compound; symmetry; method; hole effective mass (harmonic mean over directions) [m₀]
NaIrSe2; R-3m; r²SCAN; 0.982
ordered Hg0.5Zn0.5Se; I-42d; r2SCAN+D3(BJ)-ATM; 0.146